Ba4CaZn [P4/mmm] by r2SCAN => rigidity modulus 7.3 GPa, Young's modulus 18.4 GPa, Poisson ratio 0.26, theoretical density 3.56 g/cm3, bulk modulus (K) 12.5 GPa, universal anisotropy factor AU 0.98
Rh3Zr2Y [P4/mmm] by r2SCAN => rigidity modulus 33.8 GPa, Young's modulus 93.7 GPa, Poisson ratio 0.39, theoretical density 8.64 g/cm3, bulk modulus (K) 137 GPa, universal anisotropy factor AU 0.43
Ni5Mn2Si [Pbam] by r2SCAN => rigidity modulus 84.8 GPa, Young's modulus 221 GPa, Poisson ratio 0.31, theoretical density 7.93 g/cm3, bulk modulus (K) 190 GPa, universal anisotropy factor AU 1.0
Nb2MoGe6 [C222] by r2SCAN => rigidity modulus 120 GPa, Young's modulus 288 GPa, Poisson ratio 0.20, theoretical density 8.38 g/cm3, bulk modulus (K) 159 GPa, universal anisotropy factor AU 0.07